Relaxed structures from a DFT study of Fe on Al's site at the Al core of the 30° Shockley partial in AlAs (F-43m)

They can include metastable forms and reference structures, such as a clean host or a free molecule. Learned potentials proposed many of the starting structures, and made any amorphous part.

The defect in the dipole's cell (Al287As288Fe, charge +3, net moment 4 μB), relaxed in r2SCAN:
576
Lattice="21.4726 -19.6914 0.9582 20.3661 19.6914 -0.876 0 0 16.0645" pbc="T T T"
As 12.512 9.412 -0.371
Al 14.845 10.23 -0.263
Al 28.769 10.235 -0.309
As 14.867 12.702 -0.255
As 17.215 6.146 -0.201
As 24.183 6.139 -0.155
Al 19.536 6.959 -0.164
Al 26.484 6.97 -0.203
As 19.509 9.416 -0.192
As 26.462 9.416 -0.226
Al 21.828 10.231 -0.182
As 21.83 12.688 -0.162
Al 17.203 13.518 -0.179
Al 24.144 13.504 -0.185
As 21.943 2.859 -0.066
Al 17.284 3.691 -0.126
Al 24.24 3.687 -0.078
As 17.259 15.983 -0.106
As 24.167 15.961 -0.118
Al 19.601 16.814 -0.076
Al 15.24 0.419 0.047
As 12.995 -0.458 0.126
As 19.773 -0.411 0.066
As 26.748 -0.425 0.109
Al 22.079 0.406 0.066
Al 29.012 0.461 0.112
As 24.583 -3.693 0.221
Al 19.903 -2.865 0.177
Al 13.016 -2.92 0.277
Al 26.901 -2.887 0.271
As 29.326 -6.978 0.399
As 31.663 -3.655 0.409
Al 10.744 -6.303 0.459
Al 31.653 -6.148 0.492
As 10.779 -3.894 0.465
As 8.404 -7.018 0.59
Al 6.101 -2.9 0.701
Al 34.021 -2.917 0.722
As 6.146 -0.428 0.839
As 34.247 -0.466 0.928
Al 3.906 0.444 0.936
As 41.254 -0.413 1.017
Al 38.952 0.419 1.084
As 4.237 2.885 1.19
Al 6.598 3.682 1.266
As 6.652 6.143 1.371
Al 34.641 3.782 1.479
As 34.602 6.221 1.49
Al 32.302 0.673 1.609
Al 8.998 6.922 1.557
Al 11.344 10.243 1.617
As 9.592 -0.613 1.749
As 11.441 2.819 1.665
As 32.302 3.054 1.682
As 13.707 6.137 1.713
Al 29.95 7.021 1.688
As 29.943 9.457 1.687
Al 13.764 3.678 1.79
As 27.658 6.165 1.801
Al 16.036 6.956 1.792
As 16.019 9.419 1.756
As 22.989 9.412 1.824
Al 18.346 10.234 1.811
Al 25.3 10.23 1.79
As 18.359 12.696 1.828
As 25.296 12.681 1.808
As 18.459 2.865 1.906
As 25.412 2.861 1.937
Al 20.771 3.684 1.928
Al 27.687 3.721 1.876
As 20.705 6.139 1.854
Al 23.016 6.958 1.851
Al 20.684 13.515 1.853
As 20.734 15.975 1.924
Al 23.057 16.806 1.915
Al 21.083 -15.977 2.143
As 16.313 -0.41 2.109
As 23.265 -0.421 2.087
Al 11.784 0.404 2.053
Al 18.616 0.414 2.073
Al 25.557 0.411 2.089
As 18.763 -16.808 2.177
As 21.148 -13.518 2.232
Al 23.473 -12.704 2.247
As 21.082 -3.686 2.193
Al 16.441 -2.866 2.213
Al 23.394 -2.877 2.209
As 30.226 -0.405 2.159
Al 16.55 -12.663 2.29
As 16.537 -10.216 2.321
As 23.492 -10.242 2.281
Al 18.854 -9.407 2.279
Al 25.819 -9.436 2.33
As 18.825 -6.953 2.267
As 25.812 -6.969 2.309
Al 14.184 -6.155 2.345
Al 21.141 -6.143 2.256
As 14.142 -3.7 2.305
As 28.109 -3.689 2.308
Al 28.14 -6.165 2.385
Al 9.562 -3.013 2.389
Al 30.439 -2.886 2.371
As 30.493 -10.289 2.476
Al 11.897 -9.434 2.46
As 11.882 -6.993 2.491
As 32.834 -6.963 2.527
Al 7.239 -6.205 2.608
Al 35.173 -6.156 2.699
As 7.252 -3.756 2.66
Al 7.495 0.414 2.729
As 35.215 -3.68 2.754
Al 37.573 -2.835 2.85
As 2.833 -0.422 2.951
As 37.7 -0.377 3.014
Al 0.543 0.423 2.988
Fe 35.406 0.467 2.994
As 7.819 2.823 3.26
As 35.706 2.882 3.44
Al 33.451 7.017 3.523
Al 10.189 3.586 3.606
As 10.181 6.07 3.594
As 12.512 9.409 3.646
Al 31.098 3.808 3.708
As 31.127 6.233 3.677
Al 12.51 6.93 3.699
Al 28.775 10.255 3.706
As 14.945 2.858 3.838
As 17.21 6.138 3.816
Al 26.488 6.977 3.811
As 19.511 9.416 3.823
As 26.469 9.426 3.789
Al 14.844 10.23 3.751
Al 21.831 10.234 3.834
As 14.864 12.703 3.755
Al 17.197 13.52 3.83
Al 24.159 13.515 3.831
As 21.948 2.861 3.948
As 28.854 2.898 3.888
Al 17.274 3.679 3.894
Al 24.244 3.691 3.935
As 24.188 6.143 3.861
Al 19.533 6.956 3.853
As 21.841 12.695 3.853
As 17.245 15.987 3.89
As 24.213 15.978 3.896
Al 19.585 16.811 3.936
As 22.226 -16.809 4.141
As 19.805 -0.415 4.078
As 26.733 -0.427 4.122
Al 15.087 0.411 4.083
Al 22.1 0.409 4.08
Al 28.993 0.464 4.113
Al 24.558 -15.983 4.163
Al 17.623 -15.949 4.2
Al 20.003 -12.684 4.248
As 17.61 -3.69 4.218
As 24.58 -3.694 4.237
Al 19.915 -2.869 4.193
As 12.75 -0.426 4.188
As 17.686 -13.495 4.282
As 24.627 -13.524 4.257
Al 26.96 -12.716 4.328
As 20.008 -10.227 4.284
Al 15.382 -9.413 4.342
Al 22.329 -9.419 4.286
As 15.356 -6.965 4.337
As 22.309 -6.959 4.272
Al 24.631 -6.157 4.303
Al 17.665 -6.144 4.277
Al 12.957 -2.878 4.297
Al 26.898 -2.888 4.285
As 13.072 -10.242 4.432
As 26.99 -10.25 4.351
As 29.333 -6.967 4.415
As 31.68 -3.63 4.428
Al 29.325 -9.449 4.46
Al 10.688 -6.139 4.483
Al 31.661 -6.131 4.506
As 10.644 -3.652 4.494
As 8.395 -6.989 4.606
Al 6.172 -2.9 4.713
Al 34.04 -2.868 4.766
As 6.428 -0.434 4.808
Al 4.086 0.412 4.925
As 34.261 -0.397 5.005
As 41.19 -0.416 5.04
Al 38.895 0.424 5.034
As 4.266 2.869 5.197
Al 6.615 3.672 5.265
Al 34.627 3.811 5.432
As 6.661 6.137 5.375
As 34.596 6.24 5.521
Al 32.253 0.658 5.649
Al 9.003 6.923 5.566
Al 11.344 10.245 5.631
As 11.399 2.789 5.706
As 32.295 3.045 5.701
As 13.695 6.119 5.734
Al 29.949 7.021 5.696
As 29.942 9.457 5.697
Al 13.741 3.653 5.816
As 27.658 6.166 5.816
Al 16.028 6.947 5.808
As 16.015 9.413 5.77
As 22.988 9.41 5.84
Al 18.343 10.232 5.824
Al 25.298 10.226 5.805
As 18.358 12.697 5.838
As 25.291 12.676 5.829
As 18.464 2.865 5.919
Al 20.774 3.684 5.942
Al 27.683 3.722 5.89
As 20.706 6.139 5.869
Al 23.017 6.957 5.865
Al 20.684 13.515 5.865
As 20.736 15.977 5.928
Al 23.06 16.812 5.916
As 25.409 2.861 5.954
As 16.33 -0.417 6.063
As 23.262 -0.42 6.111
Al 18.626 0.413 6.057
Al 25.555 0.412 6.109
As 18.758 -16.812 6.178
Al 21.079 -15.978 6.157
As 21.144 -13.519 6.247
As 21.082 -3.686 6.216
Al 16.44 -2.871 6.212
Al 23.395 -2.877 6.228
As 30.179 -0.409 6.17
Al 16.551 -12.66 6.304
Al 23.468 -12.699 6.264
As 16.536 -10.213 6.345
As 23.49 -10.238 6.297
Al 18.854 -9.406 6.298
Al 25.818 -9.435 6.348
As 18.824 -6.952 6.289
As 25.812 -6.968 6.326
Al 14.187 -6.161 6.345
Al 21.141 -6.144 6.275
As 14.142 -3.708 6.282
As 28.106 -3.691 6.324
Al 11.66 0.391 6.271
Al 11.896 -9.44 6.439
As 11.883 -7 6.436
Al 28.139 -6.165 6.401
Al 30.434 -2.885 6.383
As 30.494 -10.287 6.489
As 32.835 -6.96 6.541
Al 7.234 -6.216 6.639
Al 9.536 -3.01 6.627
Al 35.176 -6.17 6.713
As 7.231 -3.772 6.715
As 35.226 -3.692 6.772
Al 37.584 -2.882 6.868
As 2.851 -0.413 6.898
Al 7.368 0.438 6.95
Al 0.552 0.425 6.957
Al 35.485 0.481 7.039
As 37.747 -0.414 7.052
As 9.542 -0.606 7.249
As 7.781 2.857 7.297
As 35.683 2.909 7.422
Al 33.439 7.048 7.543
Al 10.167 3.605 7.636
As 10.173 6.084 7.612
Al 31.09 3.822 7.712
As 31.122 6.245 7.694
Al 12.507 6.934 7.715
As 12.512 9.412 7.66
Al 28.769 10.234 7.724
As 17.216 6.145 7.83
Al 26.484 6.97 7.828
As 19.509 9.417 7.837
As 26.462 9.416 7.806
Al 14.846 10.228 7.766
Al 21.828 10.231 7.849
As 14.869 12.701 7.771
Al 17.206 13.514 7.848
Al 24.144 13.504 7.847
As 14.968 2.859 7.851
As 28.852 2.903 7.905
Al 17.285 3.69 7.906
As 24.184 6.138 7.878
Al 19.536 6.959 7.867
As 21.83 12.688 7.868
As 17.263 15.981 7.914
As 24.167 15.961 7.913
As 21.942 2.859 7.966
Al 24.24 3.687 7.953
Al 19.605 16.81 7.953
As 22.23 -16.81 8.15
As 19.773 -0.411 8.099
As 26.732 -0.427 8.142
Al 15.24 0.418 8.079
Al 22.079 0.406 8.099
Al 28.985 0.47 8.136
Al 17.643 -15.966 8.202
Al 24.566 -15.986 8.167
As 17.593 -3.682 8.235
Al 19.903 -2.866 8.209
As 12.995 -0.459 8.159
As 17.679 -13.511 8.295
As 24.629 -13.526 8.265
Al 19.999 -12.692 8.263
Al 26.966 -12.726 8.338
As 20.007 -10.235 8.3
Al 22.328 -9.422 8.303
As 22.311 -6.963 8.289
Al 24.632 -6.157 8.32
Al 17.655 -6.137 8.295
As 24.582 -3.694 8.254
Al 13.016 -2.92 8.31
Al 26.9 -2.888 8.302
As 26.992 -10.256 8.365
Al 15.373 -9.403 8.36
As 15.341 -6.952 8.357
As 29.334 -6.969 8.431
As 31.683 -3.629 8.441
As 13.052 -10.204 8.452
Al 29.326 -9.452 8.476
Al 10.744 -6.303 8.492
Al 31.662 -6.134 8.523
As 10.779 -3.894 8.497
As 8.404 -7.019 8.623
Al 6.101 -2.901 8.733
Al 34.049 -2.896 8.775
As 6.147 -0.429 8.87
As 34.293 -0.409 9.035
As 41.239 -0.415 9.05
Al 3.907 0.444 8.966
Al 38.943 0.429 9.077
As 4.238 2.885 9.222
Al 6.599 3.682 9.298
As 6.652 6.143 9.403
Al 34.608 3.802 9.457
As 34.597 6.23 9.523
Al 32.259 0.67 9.643
Al 8.999 6.922 9.589
Al 11.344 10.241 9.648
As 11.441 2.818 9.697
As 32.282 3.049 9.709
As 13.707 6.136 9.745
Al 29.948 7.019 9.721
As 29.943 9.456 9.721
As 9.592 -0.613 9.782
Al 13.764 3.677 9.822
As 27.657 6.167 9.835
Al 16.036 6.955 9.823
As 16.02 9.417 9.786
Al 18.346 10.232 9.842
Al 25.3 10.229 9.822
As 25.295 12.681 9.841
As 18.459 2.866 9.939
Al 27.683 3.723 9.91
As 20.704 6.14 9.886
Al 23.016 6.958 9.883
As 22.988 9.412 9.856
As 18.36 12.695 9.858
Al 20.686 13.513 9.885
Al 23.059 16.806 9.946
As 25.41 2.862 9.971
Al 20.771 3.685 9.961
As 20.736 15.974 9.954
As 16.314 -0.41 10.142
As 23.264 -0.421 10.122
Al 11.784 0.404 10.085
Al 18.616 0.415 10.106
Al 25.555 0.412 10.128
As 18.761 -16.808 10.197
Al 21.088 -15.979 10.171
As 21.081 -3.687 10.226
Al 16.44 -2.865 10.246
Al 23.394 -2.877 10.242
As 30.2 -0.413 10.18
As 21.145 -13.52 10.262
Al 16.552 -12.665 10.317
Al 23.472 -12.705 10.278
As 23.491 -10.243 10.313
Al 18.853 -9.409 10.31
As 18.824 -6.955 10.299
As 25.813 -6.969 10.341
Al 21.14 -6.144 10.288
As 14.142 -3.7 10.338
As 28.11 -3.69 10.34
As 16.536 -10.219 10.353
Al 25.819 -9.437 10.362
Al 14.183 -6.155 10.379
Al 28.141 -6.166 10.417
Al 9.561 -3.013 10.422
Al 30.441 -2.891 10.402
As 30.493 -10.288 10.508
Al 11.895 -9.434 10.494
As 11.881 -6.993 10.525
As 32.835 -6.963 10.558
Al 7.238 -6.205 10.64
Al 35.178 -6.176 10.73
As 7.252 -3.757 10.692
As 35.229 -3.696 10.788
Al 7.495 0.414 10.761
Al 37.588 -2.889 10.886
As 2.831 -0.421 10.979
Al 0.543 0.426 11.015
As 37.762 -0.419 11.068
Al 35.509 0.488 11.084
As 7.819 2.823 11.293
As 35.683 2.918 11.442
Al 10.189 3.586 11.638
As 10.181 6.07 11.626
Al 33.448 7.015 11.56
Al 31.091 3.804 11.745
As 31.126 6.228 11.712
Al 12.51 6.929 11.731
As 12.512 9.407 11.677
Al 28.775 10.255 11.739
As 17.21 6.139 11.849
Al 26.487 6.977 11.846
As 26.468 9.426 11.823
Al 14.846 10.223 11.782
As 14.868 12.693 11.787
As 14.945 2.858 11.871
As 28.851 2.896 11.923
Al 17.274 3.68 11.926
As 24.187 6.143 11.894
Al 19.532 6.957 11.885
As 19.51 9.417 11.856
Al 21.83 10.234 11.866
As 21.841 12.695 11.886
Al 17.203 13.508 11.866
Al 24.159 13.515 11.863
As 17.255 15.974 11.934
As 24.212 15.978 11.929
As 21.949 2.862 11.982
Al 24.245 3.691 11.97
Al 19.593 16.804 11.972
As 19.806 -0.415 12.111
Al 15.087 0.411 12.115
Al 22.1 0.41 12.115
As 22.224 -16.808 12.173
Al 17.645 -15.959 12.224
Al 24.559 -15.983 12.194
As 17.61 -3.69 12.25
Al 19.915 -2.869 12.226
As 12.749 -0.425 12.221
As 26.741 -0.427 12.158
Al 29.003 0.464 12.156
As 17.678 -13.506 12.312
As 24.626 -13.524 12.289
Al 20.001 -12.689 12.279
As 20.005 -10.232 12.316
Al 22.327 -9.421 12.317
As 22.308 -6.961 12.304
Al 24.631 -6.158 12.335
Al 17.665 -6.144 12.31
As 24.58 -3.694 12.269
Al 12.957 -2.878 12.33
Al 26.898 -2.888 12.318
Al 26.96 -12.717 12.36
As 26.99 -10.25 12.383
Al 15.382 -9.416 12.375
As 15.356 -6.967 12.37
As 29.335 -6.967 12.447
As 13.071 -10.245 12.466
Al 29.325 -9.45 12.493
Al 10.688 -6.138 12.516
Al 31.664 -6.134 12.54
As 10.644 -3.652 12.527
As 31.687 -3.63 12.46
As 8.394 -6.989 12.639
Al 6.172 -2.899 12.745
Al 34.056 -2.902 12.796
As 6.428 -0.434 12.839
As 34.315 -0.418 13.047
Al 4.087 0.413 12.955
As 41.206 -0.422 13.072
Al 38.927 0.431 13.109
As 4.265 2.869 13.23
Al 6.615 3.671 13.297
As 6.66 6.136 13.408
Al 34.612 3.799 13.498
As 34.6 6.228 13.551
Al 9.002 6.921 13.598
As 11.398 2.789 13.738
As 32.291 3.037 13.739
Al 29.948 7.021 13.732
As 29.942 9.457 13.729
Al 11.343 10.24 13.663
Al 32.306 0.651 13.763
Al 13.741 3.653 13.848
As 13.695 6.119 13.766
As 27.657 6.165 13.849
Al 16.028 6.947 13.841
As 16.015 9.413 13.805
Al 25.298 10.227 13.838
Al 27.686 3.72 13.93
As 20.705 6.14 13.901
Al 23.016 6.958 13.898
As 22.987 9.411 13.873
Al 18.343 10.231 13.859
As 18.358 12.695 13.877
As 25.29 12.676 13.862
Al 20.685 13.514 13.899
Al 23.06 16.812 13.95
As 18.463 2.866 13.951
As 25.411 2.861 13.988
Al 20.773 3.685 13.974
As 20.737 15.975 13.966
As 16.33 -0.417 14.095
As 23.267 -0.42 14.145
Al 18.625 0.414 14.09
Al 25.561 0.411 14.146
As 18.756 -16.807 14.216
Al 21.082 -15.975 14.19
As 21.082 -3.686 14.248
Al 16.44 -2.871 14.245
As 30.21 -0.417 14.2
As 21.142 -13.517 14.28
Al 16.554 -12.665 14.341
Al 23.468 -12.699 14.296
As 23.489 -10.239 14.329
Al 18.854 -9.408 14.331
As 18.824 -6.954 14.321
Al 21.141 -6.144 14.307
As 14.142 -3.708 14.314
Al 23.395 -2.877 14.26
Al 11.66 0.391 14.303
As 16.537 -10.218 14.377
Al 25.818 -9.435 14.38
As 25.811 -6.969 14.357
Al 14.187 -6.161 14.377
Al 28.139 -6.167 14.433
As 28.106 -3.692 14.354
Al 30.436 -2.896 14.42
As 30.493 -10.29 14.521
Al 11.896 -9.441 14.473
As 11.883 -7.001 14.468
As 32.834 -6.966 14.575
Al 7.234 -6.216 14.671
Al 35.179 -6.184 14.745
As 7.23 -3.771 14.747
Al 9.536 -3.01 14.66
As 35.231 -3.713 14.803
Al 37.588 -2.889 14.91
As 2.857 -0.413 14.929
Al 0.561 0.427 14.995
Al 7.366 0.439 14.982
As 37.775 -0.424 15.1
Al 35.521 0.469 15.118
As 9.541 -0.605 15.282
As 7.781 2.858 15.329
As 35.689 2.901 15.471
As 10.173 6.084 15.644
Al 33.443 7.04 15.581
Al 10.166 3.605 15.668
As 31.124 6.246 15.726
Al 12.507 6.934 15.748
Al 31.101 3.823 15.765
As 14.968 2.86 15.884
As 28.862 2.897 15.939
As 22.229 -16.808 16.184
Al 24.564 -15.986 16.2
Al 17.646 -15.968 16.252
As 17.68 -13.512 16.332
As 24.628 -13.526 16.297
Al 20 -12.691 16.299
As 20.008 -10.234 16.333
Al 22.329 -9.422 16.336
As 22.311 -6.962 16.321
Al 17.656 -6.137 16.327
As 17.594 -3.682 16.267
Al 26.964 -12.728 16.37
As 26.989 -10.259 16.397
Al 15.373 -9.403 16.392
As 15.341 -6.953 16.388
Al 24.633 -6.156 16.352
As 13.054 -10.209 16.483
Al 29.322 -9.458 16.508
